Computed values

Compound, Symmetry, Case, Method, Result
Mg5Y3, No. 139, on the lattice of Mg5Sc3, rev-vdW-DF2, density of states N(E) averaged over approximately EF ± 0.2 eV 0.766 states/eV per atom
VMn3Sn2C2, No. 156, on the lattice of VMn3Ga2C2, r2SCAN meta-GGA, density of states N(E) averaged over approximately EF ± 0.2 eV 0.404 states/eV per atom; spin polarisation in the vicinity of the Fermi level -73.77 %; largest local magnetic moment (spin contribution) 2.231 μB
Pb2CaMoO6, C2/m, -, HSE06 hybrid DFT, computed Eg^dir 2.854 eV
VCu, No. 123, -, optB86b-vdW, computed bandgap 0.00 eV
Co2SbAsS2, P21, -, r2SCAN meta-GGA, cell volume per atom 15.5 Å³/atom
KMg4As3, No. 166, -, r2SCAN meta-GGA, average electron effective mass 0.17 m_e
Ga7AlS8, P3m1, +0.5% uniaxial strain along [11-20], DD-RSH-CAM, computed bandgap 2.49 eV
BaCu2Si2N, No. 139, -, MACE-MPA-0 (machine-learned potential), modulus of rigidity (Hill average) 41.87 GPa; isotropic Young's modulus in the Voigt–Reuss–Hill (VRH) scheme 107.1 GPa; second-order elastic constant C11 134.7 GPa; second-order elastic constant C12 26.46 GPa; second-order elastic constant C13 60.40 GPa; second-order elastic constant C33 189.4 GPa
Pd3Si, No. 221, on the lattice of Ni3Si, GGA-PBEsol, computed bandgap 0.00 eV
LuCoH6, No. 166, +0.75% biaxial strain in the (0001) plane, r2SCAN meta-GGA, static k value 45.8
K2SiP2, No. 72, -, GGA-PBEsol, minimum optical phonon frequency ω_min at the Γ point (imaginary modes negative) 82.92 1/cm; average high-frequency dielectric constant 5.656; zero-frequency electronic refractive index (directional average) 2.378
Mg5ZnS2Te4, No. 8, -, GGA-PBEsol, "orientationally averaged effective hole mass (harmonic average) 0.688 m_e; modulus of rigidity (Hill average) 14.80 GPa; isotropic Young's modulus in the Voigt–Reuss–Hill (VRH) scheme 39.88 GPa; highest zone-center phonon frequency of the computed cell 334.5 1/cm; energy of mixing ΔE_mix (reference states: Zn3STe2 and Mg3STe2, both in space group Imm2) 20.05 meV per atom; Poisson's ratio (Hill) 0.347"
zircon-type thorium silicate, -, -, GGA-PBEsol, second-order elastic constant C44 60.78 GPa; Poisson's ratio (Hill) 0.348; longitudinal acoustic velocity (polycrystalline average) 6.186 km/s; transverse acoustic velocity vT in polycrystalline form 2.988 km/s; elastic-constant Debye temperature TD 421.2 K
SrCr2C2, No. 139, +0.5% biaxial strain in the (001) plane, r2SCAN meta-GGA, lattice strain perpendicular to the (001) planes -0.360 %
MoRh3Zn2, No. 123, -, r2SCAN meta-GGA, ρ0 × λ (∥ c) 14.15 10⁻¹⁶ Ω m²
Pb2MgS2Se, No. 139, -, r2SCAN meta-GGA, average electron effective mass 0.28 m_e